First-principles data

Hf₂NbIn (space group Cmmm, No. 65) / HSEsol / calculated band gap: 0.0 eV
Mn5Ga (space group Cmmm) / DFT (PBEsol) / lowest optical phonon frequency at Γ (imaginary shown as negative): 181.1 cm^-1
CuC2N2Se2 (space group P-1) / rVV10 (remark: doubtful: the gap is so narrow that the bands may be crossed or inverted) / calculated band gap: 0.0 eV
Al₆AsSb₅ (space group P3m1, No. 156), lattice parameters set to Ga₆AsSb₅ values / PBEsol+SOC / calculated minimum direct energy gap: 0.261 eV